With DD-PBE0 on HSE06 geometries, we obtain for the Ti–F complex (Ti_Si–F_i) in 4H-SiC (4H polytype, charge 0, spin 1/2, on the quasi-cubic site of Si, about Cs symmetry, nucleus: C with 4 Si at 1.91 to 1.99 Å and 1 Ti at 2.20 Å, 2.2 Å from the atom with the most spin) (remark: this charge is never the stable one) a carbon-13 contact hyperfine coupling of -8.44 MHz, an axial component b of the carbon-13 hyperfine tensor (A∥ = a + 2b) of 4.31 MHz and a Voronoi atomic spin population ρ of 0.057 electrons.
With PBEsol ΔSCF on r²SCAN+rVV10 geometries, we obtain for an F atom (in F5W; bonded to W; F-W 1.83 Å; one of 2 alike) of the adsorbed product of the step WF6 → WF5* + F* on bare Ir(111) (coverage 0.98 per nm²) (remark: not checked against measurements; the product may have lower forms) a F 1s binding energy shift relative to F bonded to W in gas-phase WF6 (work function of the adsorbate-free surface added) of -3.22 eV.
With r²SCAN+rVV10, we obtain for the etch step (*O)3SiBr + HF(g) + H2O(g) → (*O)3SiF + HBr(g) + H2O(g) (HF replacing Br, with H2O as the proton's relay) on α-cristobalite SiO2(101) slab terminated by 4.9 single Si–OH groups per nm² of surface (cell area 1.63 nm²) (remark: this method missed its lab check on barriers; a higher saddle may lie on the way; a lower path may exist; the saddle covers only part of the step) an activation energy of the reverse reaction starting from the adsorbed products of 1.39 eV.
Calculations on a Zn atom (bonded to 4 O; 2.84 Å from the defect) at an O vacancy (charge +2; the missing O was bonded to 2 In and 2 Zn; nearest metals In at 2.3 Å, In at 2.5 Å, Zn at 2.5 Å, Zn at 2.7 Å and Zn at 2.8 Å) in amorphous multicomponent oxide with In, Ga and Zn cations in a mole ratio of 5:1:3 with DFT-r2SCAN (remark: not checked against measurements; a learned potential made the glass; includes a lasting rearrangement of the glass; without the cell's charged background, about 0.2 eV higher per unit of positive charge; with the core hole its sign may differ) yield an initial-state contribution to the Zn 1s binding energy shift from the average over Zn atoms in the defect-free film of 0.34 eV and a Zn 1s binding energy shift in the initial-state approximation, relative to the same atom without the defect of 0.47 eV.
With r²SCAN+rVV10, we obtain for the reaction In-O + NH3 → In-NH2 + H-O of one molecule with one In-O bond in In2O3 glass (one representative 2.16 Å bond, the attacked indium having 6 O neighbours and the leaving O having 4 In neighbours at 100°, 110° and 127° from the bond, in the reacted configuration) (remark: a learned potential made the glass; other bonds change too) a d(In–O) between the attacked and leaving atoms of 3.30 Å, a distance between the attacked In and the N of the molecule of 2.08 Å, an interatomic distance between the reacting molecule's N and the migrating H of 2.58 Å and a distance between the leaving O and the transferred H of 1.03 Å.
Calculations on the aqueous cleavage of the Si-As bond of SiH2(OH)-AsH2 (a cluster model of arsenic-doped silicon) by water (helped by H3PO4) (extra explicit H2O: 3, etchant: 1 mol/L, pathway: direct, no adduct) with r²SCAN-D4/SMD//B3LYP-D4 (remark: this method missed its lab check) yield a ΔGRC relative to isolated reactants (T = 25 °C) of 15.3 kJ/mol, a G_rel of the first TS (H transfer) at 25 °C, referenced to the free reactants of 64.1 kJ/mol, a G(intermediate) − G(separated reactants) with the bond still intact at 25 °C of 64.4 kJ/mol, a Gibbs energy of the second transition state relative to the separated reactants (Si-O forms, Si-As breaks and H transfer, 25 °C) of 66.8 kJ/mol and a relative free energy of the product complex (PC) at 25 °C, with the sum of the isolated reactants set to zero of -45.7 kJ/mol.
Calculations on the elementary step CO2* → CO* + O* on CoAl(110) (Al/Co termination) precovered with 6.6 CO nm⁻² (supercell area of 0.91 nm²) with harmonic transition-state theory on optB88-vdW//rev-vdW-DF2 (remark: the same calculation in rev-vdW-DF2 missed its lab check on clean surfaces' barriers; the layer rearranges into a higher form than its reference, and a lower one may exist; any barrier to entering the layer is left out) yield a log10 of the unblocked reaction probability per gas-surface encounter at 300 °C (no blocking by the layer) of -0.1.
Calculations on Al at the Σ9 (114)[1-10] symmetric tilt grain boundary in bcc W (substituting for W 1.4 Å from the boundary plane, one solute atom per 0.85 nm²) with DFT-r2SCAN (remark: this method missed its lab check) yield an E_seg vs. substitutional solute in bulk W (E_seg < 0: segregation favored) of -0.20 eV.